First-principles data

When Rb2Na2Cu2SbP (space group No. 6) is calculated with WC (remark: doubtful: it includes the strain energy of another functional's geometry), the energy of mixing from RbNaCuP and RbNaCuSb in the P21/m structure is 2.355 meV/atom.